DFT results

amorphous SiO$_{2}$ with a surface Si-CH$_{3}$ density of 4.1 nm⁻², O atom (in OH; bonded to H, and to Si of the surface; donating an H bond to O) of reacted H2O2 (split into OH (on Si) and CH4O (with CH3 from the slab, with no bond to the surface)), surface coverage 0.69 nm⁻² by PBEsol ΔSCF on r2SCAN+rVV10 geometries (remark: its lab check passed, but had no case like this; one small patch, and a learned potential made the glass; other products may be lower) → core-level O 1s binding energy (from the vacuum level of the adsorbate-free surface, calibrated to one measured line) 536.95 eV, core-level O 1s binding-energy shift (relative to the substrate's own line) -0.36 eV